Calculated properties

Calculations on PdSi3P2 (space group P1) with r2SCAN yield a ΔE_hull of 7 meV atom⁻¹, an E_coh per atom of 4.43 eV/atom and a mass density of 4.07 g/cm³.
With r2SCAN+rVV10, we obtain for NaCl·2H2O (space group P21/c) a Pugh ratio (K/G) of 2.80, a P-wave velocity VP of 4.42 km/s, a transverse sound velocity of 2.18 km/s, an average sound velocity of 2.44 km/s, a θ_Debye of 323 K and a theoretical minimum κL of 0.96 W/m-K.
With r2SCAN+rVV10, we obtain for LaFeP (space group P4/nmm) an electronic density of states at the Fermi level N(EF) of 0.23 per eV per atom.
With r2SCAN, we obtain for Ir3TiZr2 (space group Immm) a theoretical band gap of 0.00 eV.